compound, case, method, remark, E_a relative to separately adsorbed reactants [eV]
the reaction cyclo[C(C(CH2)(CH3))CH(O)CHC(CH2)CHCH]* + O* → cyclo[C(C(CH2)2)CH(O)CHC(CH2)CHCH]* + OH* on Ru(0001), -, RPBE//rev-vdW-DF2, -, 1.19
surface step Rh(CH2CHCH2)3* + O* → Rh(CH2CHCH2)2* + CH2CHCH2O* on an Rh(111) slab carrying 10.2 preadsorbed O atoms per nm², in-plane cell area 1.57 nm², rev-vdW-DF2, "this method missed its lab check on clean surfaces' barriers; only an estimate, as no saddle converged", 1.09
Ir(CH2CHCH2)(ad) + O(ad) → Ir(ad) + CH2CH(CH2)O(ad) on Ir(111), -, rev-vdW-DF2, "this method missed its lab check; the saddle is only one stage's, and another may be higher; DFT didn't follow the whole path", 1.69
the reaction HI* + O* → OH* + I* on Mo(110), -, r2SCAN+rVV10//rev-vdW-DF2, the same calculation in rev-vdW-DF2 missed its lab check, 0.10
the reaction AlH(CH3)2* + RuCl2(CO)3* → AlH(CH3)2Cl* + RuCl(CO)3* on Al-terminated RuAl(100), -, RPBE//rev-vdW-DF2, "close to its periodic image, so may depend on the cell's size; only an estimate, as no saddle converged", 0.39
the reaction CH3CH(CH)NC(CH3)O* + O* → CH3CH(C)NC(CH3)O* + OH* on Co(0001), -, r2SCAN+rVV10//rev-vdW-DF2, the same calculation in rev-vdW-DF2 missed its lab check; its magnetic state may differ from rev-vdW-DF2's, 1.40
elementary step HI* + O* → OH* + I* on TaSi2(10-12) with Si termination, -, optB88-vdW//rev-vdW-DF2, the same calculation in rev-vdW-DF2 missed its lab check; the surface itself rearranges, 0.07
the reaction Mo(OH)Cl4* + H* → MoCl4* + H2O* on Si-terminated tetragonal MoSi2(112), -, r2SCAN+rVV10//rev-vdW-DF2, "the same calculation in rev-vdW-DF2 missed its lab check; the surface itself rearranges; the saddle is only one stage's, and another may be higher; DFT didn't follow the whole path", 1.78
reaction Ti(N(CH3)2)2Cl* + AlH3Cl* → TiH(N(CH3)2)2Cl* + AlH2Cl* on Al-terminated Al3Ti(110), -, r2SCAN+rVV10//rev-vdW-DF2, the same calculation in rev-vdW-DF2 missed its lab check, 0.46
surface reaction CH3C* + O* ⟶ CH2C* + OH* on the Ni(111) slab, -, RPBE//rev-vdW-DF2, -, 1.45
reaction Al(CH3)3* + CuCl* → Al(CH3)3Cl* + Cu* on Cu(111), -, optB88-vdW//rev-vdW-DF2, "the same calculation in rev-vdW-DF2 missed its lab check; the path may rise further; a lower minimum lies just before the saddle; only an estimate, as no saddle converged; the top lies below the separated reactants or products", 0.09
reaction ScCl2* + H* → ScCl* + HCl* on the Al/Sc-terminated Al3Sc(111) surface, -, optB88-vdW//rev-vdW-DF2, "the same calculation in rev-vdW-DF2 missed its lab check; only an estimate, as no saddle converged", 2.90
reaction AlF* + H* → Al* + HF* on Al-terminated γ-TiAl(110), -, rev-vdW-DF2, this method missed its lab check; the saddle has no imaginary mode on a rigid slab, 2.67
surface reaction AlCl* + H* = Al* + HCl* on the Al/Ir-terminated (110) facet of IrAl, -, r2SCAN+rVV10//rev-vdW-DF2, the same calculation in rev-vdW-DF2 missed its lab check; the top lies below the separated reactants or products, 2.66